Calculated properties

formula, case, functional, remark, result
"rearranged amorphous Al₂O₃ with OH, then modified by adding 0.9 HF per nm²", "recoil ejection of F from the surface, F coordinated to 1 Al of the surface, topmost atom 0.72 Å higher, F kicked straight out along the normal, lateral cell area 1.11 nm², 0 K", PBEsol on r²SCAN geometries, not checked against measurements; a learned potential made the glass, unrelaxed removal energy of neutral F (all atoms fixed) 7.37 eV
single-layer MoS₂ loaded with 8.6 nm⁻² of added Cl, "recoil ejection of MoCl5 from the surface, 1.40 nm² cell, 0 K, initial velocity along the outward normal given to the whole MoCl₅ unit, which is anchored by 1 Mo-S bond and whose Mo sits 1.66 Å below the top atom", DFT-r2SCAN, not checked against measurements, frozen-fragment dissociation energy for loss of neutral MoCl₅ 1.79 eV
"reconstructed, unterminated monoclinic ZrO₂ (001)", "recoil ejection of O from the surface, outward normal impulse on the oxygen atom, bound to the surface via 3 zirconium neighbors and recessed 1.62 Å from the highest atom, 1.07 nm² simulation cell at 0 K", RPBE on r²SCAN geometries, not checked against measurements, unrelaxed removal energy of neutral O (all atoms fixed) 8.89 eV
dimerized Si(100) (2×1) carrying 6.8 Br atoms/nm² on former H sites of an adlayer of one H per dimer atom, "recoil ejection of SiBr from the surface, T = 0 K, supercell area 1.18 nm², outward normal recoil of the whole SiBr species, with its Si atom 2.10 Å deeper than the topmost atom and 3 Si–Si bonds to the surface", HSE06 on r²SCAN geometries, the same calculation in r2SCAN missed its lab check on differences between elements' cohesive energies, frozen-fragment dissociation energy for loss of neutral SiBr 6.18 eV
"reconstructed amorphous InGaZnO₄ with OH, then OH replaced by Cl at 6.9 per nm²", "recoil ejection of ZnCl from the surface, outward-normal kick to the whole ZnCl group incl. shared ligands, 3 Zn-O, 1 Zn-Cl and 2 Cl-Zn bonds to the surface, Zn 1.70 Å below the highest atom, 1.16 nm² cell, 0 K", HSE06 on r²SCAN geometries, not checked against measurements; a learned potential made the glass, frozen-fragment dissociation energy for loss of neutral ZnCl 8.50 eV
hydroxylated monoclinic HfO₂(1̄11) with 2.3 singly coordinated and 2.3 bridging OH groups per nm², "recoil ejection of H from the surface, hydrogen at the very top of the slab, attached through 1 H–O bond, recoiling perpendicularly outward, 0 K, 1.31 nm² cell", PBEsol on r²SCAN geometries, not checked against measurements, unrelaxed removal energy of neutral H (all atoms fixed) 5.31 eV
"4H-SiC(0001̄):H, one H per outermost C atom", "recoil ejection of Si from the surface, outward normal impulse on the silicon atom, bound to the surface via 4 carbon neighbors and recessed 1.70 Å from the highest atom, 0.98 nm² simulation cell at 0 K", HSE06 on r²SCAN geometries, not checked against measurements, unrelaxed removal energy of neutral Si (all atoms fixed) 13.70 eV
clean Cu(111) + 4.6 F/nm², "recoil ejection of Cu from the surface, surface-normal outward recoil, Cu with 9 Cu-Cu / 1 Cu-F bonds to the surface, 1.45 Å below the topmost atom, lateral cell 0.66 nm², 0 K", DFT-r2SCAN, this method missed its lab check on differences between elements' cohesive energies, unrelaxed removal energy of neutral Cu (all atoms fixed) 4.56 eV